Simulation summary

With PET-OMAD-S (machine-learned potential), we obtain for a substitutional Ge impurity at the Ga site (site 2 of 3) in Ga4PdPt3Y2 (C222) (1/12 substitution) a ΔE_sub of 0.12 eV.

Calculations on a substitutional Hg impurity at the Ag site in AgAs2Ga3Se2 (P-4m2) (1/4 substitution) with HSE06 (remark: doubtful: it includes the strain energy of another functional's geometry) yield a ΔE_sub of 1.15 eV.

With PET-OMat-S (machine-learned potential), we obtain for a substitutional Sn impurity at the Al site (site 3 of 4) in Al4NP3 (Cm) (1/16 substitution) a ΔE_sub of 1.74 eV.

Calculations on Si substituting for Al in Hf2ZrAl (P4/mmm) (1 in 8) with r²SCAN yield a ΔE_sub of -0.13 eV.

Calculations on Ti substituting for V (site 2 of 2) in V4InC2As (P-6m2) (1 in 16) with LDA (remark: doubtful: it includes the strain energy of another functional's geometry) yield a ΔE_sub of -0.67 eV.

With HSE06+D3(BJ), we obtain for a substitutional Bi impurity at the Te site in NbSe2Te2Zr (P2/m) (1/8 substitution) (remark: doubtful: the cells may differ in a second way, such as a distortion that only some of them made, so their differences needn't come from the stated change) a ΔE_sub of 1.22 eV.

With r2SCAN+rVV10, we obtain for a substitutional Si impurity at the C site in rhombohedral nickel carbide (1/8 substitution) a ΔE_sub of 0.79 eV.

With r²SCAN, we obtain for a substitutional Ni impurity at the Rh site in AuRhSn2 (P-3m1) (1/9 substitution) a ΔE_sub of 0.60 eV.

Calculations on a substitutional Al impurity at the Pb site (3-fold site) in tetragonal lead(II,IV) oxide (1/12 substitution) with TM (remark: doubtful: it includes the strain energy of another functional's geometry) yield a ΔE_sub of -3.04 eV.

With PBEsol, we obtain for a substitutional Se impurity at the O site (site 4 of 4) in MgO4Ti2 (R3m) (1/16 substitution) a ΔE_sub of 5.04 eV.

Calculations on a substitutional Pt impurity at the Ta site in orthorhombic lanthanum tantalate (1/4 substitution) with optB88-vdW (remark: doubtful: it includes the strain energy of another functional's geometry) yield a ΔE_sub of 9.95 eV.

Calculations on a substitutional Li impurity at the Pd site in Ge2PdYZn (I-4m2) (1/5 substitution) with HSE06 yield a ΔE_sub of 0.96 eV.

With r2SCAN+SOC, we obtain for a substitutional Pb impurity at the In site (site 2 of 4) in Au3BiIn4Sn (P3m1) (1/16 substitution) (remark: doubtful: it includes the strain energy of another functional's geometry) a ΔE_sub of 0.47 eV.

Calculations on a substitutional Mg impurity at the Ag site (site 1 of 2) in Ag4Pt3 (R3) (1/16 substitution) with vdW-DF3-opt2 yield a ΔE_sub of -1.59 eV.

With PET-MAD-S 1.6 (machine-learned potential), we obtain for a substitutional Cd impurity at the Al site in AgAlCuSc (F-43m) (1/8 substitution) a ΔE_sub of 0.49 eV.

Calculations on Se substituting for Te (10-fold site) in La2STe2 (Cmc21) (1 in 12) with r2SCAN+D3(BJ)-ATM (remark: doubtful: it includes the strain energy of another functional's geometry) yield a ΔE_sub of -0.66 eV.